Computed values

We ran r2SCAN with HSE06 band edges on F on O's site in post-perovskite MgGeO3 in Cmcm (site 4c at 0 0.92 0.25) (remark: further charges may be stable) and found that its unpaired electron number in the q = +1 state is 0.00 and its unpaired electron number in the q = 0 state is 1.
We ran r2SCAN with HSE06 band edges on aluminum at the zirconium position (AlZr) in ordered Zr0.5Ti0.5O2 in P2/c, monoclinic (remark: further charges may be stable) and found that its unpaired electron number in the q = +1 state is 2 and its unpaired electron number in the q = -1 state is 0.00.
When a native fluorine interstitial (F_i) in LiAsF6 in R-3, rhombohedral is calculated with r2SCAN with HSE06 band edges, the unpaired electron number in the q = +1 state is 0.00, the unpaired electron number in the q = 0 state is 1 and the unpaired electron number in the q = -1 state is 0.00.
When a native chlorine interstitial (Cl_i) in ordered MgBr0.5Cl1.5 in R-3m, rhombohedral is calculated with r2SCAN+rVV10 with HSE06 band edges, the unpaired electron number in the q = +1 state is 0.00, the unpaired electron number in the q = 0 state is 1 and the unpaired electron number in the q = -1 state is 0.00.
We ran r2SCAN with HSE06 band edges on an oxygen monovacancy (VO) in cubic ZrW2O8 in P2_13, cubic (4a (0.48, 0.48, 0.48)) (remark: further charges may be stable) and found that its unpaired electron number in the q = +2 state is 0.00, its unpaired electron number in the q = +1 state is 1 and its unpaired electron number in the q = 0 state is 2.
When a cadmium-on-tin antisite defect (CdSn) in BeCdSn2As4 in I-4, tetragonal (2b site (0, 0, 0.5)) is calculated with r2SCAN+rVV10 with HSE06 band edges (remark: further charges may be stable), the unpaired electron number in the q = -1 state is 1 and the unpaired electron number in the q = -2 state is 0.00.
When a zinc monovacancy (VZn) in CuZn2AlSe4 in I-42m, tetragonal is calculated with r2SCAN with HSE06 band edges (remark: further charges may be stable), the unpaired electron number in the q = -1 state is 1 and the unpaired electron number in the q = -2 state is 0.00.
We ran r2SCAN+rVV10 with HSE06 band edges on cobalt at the magnesium position (CoMg) in ordered Mg0.5Cd0.25Zn0.25Se in I-42m, tetragonal and found that its unpaired electron number in the q = +1 state is 4, its unpaired electron number in the q = 0 state is 3 and its unpaired electron number in the q = -1 state is 2.